rev-vdW-DF2 predicts that Br elimination from adsorbed SiBr3CH3 to adsorbed SiBr2CH3 on Si-terminated ZrSi2(021) (lattice axes c < a < b) (remark: this method missed its lab check; the saddle is mainly another motion than the bond's breaking) has a transition-state energy relative to the adsorbed reactant of 0.17 eV and a transition-state energy referenced to the vapor-phase reactant of -0.34 eV.
rev-vdW-DF2 gives SiH3Cl* dissociation into SiH2Cl* and H* on Si-terminated Mo3Si(110) with 17.0 preadsorbed O atoms per nm² (lateral cell area: 1.35 nm²) (remark: this method missed its lab check on clean surfaces' barriers; the surface itself rearranges; the layer rearranges into a lower form than its reference; it may split as it lands; the layer has a lower arrangement that the search missed; counts from the reactant's rearranged layer; the top may be too high, as its layer is in a higher form than the reactant's; the search may have missed a lower arrangement of the layer; may include a further rebuilding of the surface; only an estimate, as no saddle converged) a transition-state energy relative to the adsorbed reactant of 4.28 eV.
RPBE//rev-vdW-DF2 predicts that Zn(C2H5)2(ads) → Zn(C2H5)(ads) + C2H5(ads) on I-covered Mo(110), initial I coverage 5.3 atoms nm⁻² (lateral cell area: 1.12 nm²) (remark: the reactant is unbound in this method, so this means little) has a transition-state energy relative to the adsorbed reactant of 0.03 eV.
RPBE//rev-vdW-DF2 predicts that the reaction Rh(CH2CHCH2)(CO)2* → Rh(CH2CHCH2)(CO)* + CO* on Rh(211) precovered with 7.5 NH per nm² (1.07 nm² cell) (remark: the layer rearranges into a higher form than its reference, and a lower one may exist; an earlier saddle may be higher) has a transition-state energy relative to the adsorbed reactant of 0.05 eV, a transition-state energy referenced to the vapor-phase reactant of 0.05 eV and a ΔΔE_TS (covered − clean, each vs. gas phase) of 2.30 eV.
optB88-vdW//rev-vdW-DF2 predicts that the reaction HfCpCl3* → Hf(cyclo[CCHCHCHCH])Cl3* + H* on Si-terminated HfSi(210) (axes b < c < a) (remark: the same calculation in rev-vdW-DF2 missed its lab check; the barrier may be too low, as DFT didn't follow the whole path) has a transition-state energy relative to the adsorbed reactant of 0.95 eV and a transition-state energy referenced to the vapor-phase reactant of -1.45 eV.
RPBE//rev-vdW-DF2 predicts that COOH* → CO* + OH* on Al-terminated NiAl(100) has a transition-state energy relative to the adsorbed reactant of 0.81 eV.
optB88-vdW//rev-vdW-DF2 gives SiIN(C(CH3)(NCH3))(CH3)* → Me-amd* + SiI* on the Co/Si-terminated CoSi2(110) surface (Me-amd: N,N'-dimethylacetamidinate) (remark: the same calculation in rev-vdW-DF2 missed its lab check) a transition-state energy relative to the adsorbed reactant of 0.41 eV.
optB88-vdW//rev-vdW-DF2 predicts that the reaction N2H4* → 2 NH2* on Ru(10-15) precovered with 8.9 NH per nm² (1.35 nm² cell) (remark: the same calculation in rev-vdW-DF2 missed its lab check on clean surfaces' barriers; the layer rearranges into a higher form than its reference, and a lower one may exist) has a transition-state energy relative to the adsorbed reactant of 0.60 eV, an ETS − E(separately adsorbed products) of 2.73 eV and a ΔΔE_TS (covered − clean, each vs. gas phase) of 1.30 eV.